First-principles data

Br1 Cs2 F2 I3 Ru1 [Fmm2] by DFT-PBEsol (remark: doubtful: the cell and its end members may not have kept one structure) => E_mix (ref. Cs2RuF2Br4 and Cs2RuF2I4, both I4/mmm) 4.288 meV atom⁻¹